Task: estimate the r2SCAN-D4//PBE0-D3(BJ) result for the gas-phase reaction Si(NH2)(OMe)3 → Si(OMe)3 + NH2 (remark: not checked against measurements).
Answer: bond dissociation enthalpy at 298 K 451.8 kJ/mol

Task: estimate the HSE06 + Boltzmann transport with a constant mean free path result for Li2Ga (Cmcm) (r2SCAN structure, axes c < a < b) (remark: the same calculation in r2SCAN missed its lab check).
Answer: 295 K Hall concentration (unsigned, from the mean Hall coefficient) 4.72 ×10²² cm⁻³ and carrier Hall mobility normalised to a mean free path of 1 nm at 295 K 0.835 cm²/(V s)

Task: estimate the RPBE result for the Si adatom on Y-terminated CrB-type YSi(010) (ideal cut, lowest-energy termination) (remark: not checked against measurements; this ideal face wouldn't be stable in equilibrium).
Answer: effective formation energy E_f,eff at T = 300 °C, referenced to the stoichiometric bulk -0.41 eV

Task: estimate the LAK on r2SCAN geometries result for an In atom (bonded to 5 O; to 6 O without the defect; 3.55 Å from the defect) at an O vacancy holding two H (charge 0; as two H on metals; the missing O was bonded to 2 Ga and 1 Zn; nearest metals Ga at 1.7 Å, Ga at 1.9 Å, Zn at 3.4 Å, In at 3.9 Å and Ga at 4.1 Å) in amorphous InGaZnO4 with a low mass density of 5.24 g cm⁻³ (remark: such values missed their lab check, which had only other elements; a learned potential made the glass; the sign means little, as η is near 1).
Answer: C_Q (e²qQ/h) of ¹¹⁵In -204 MHz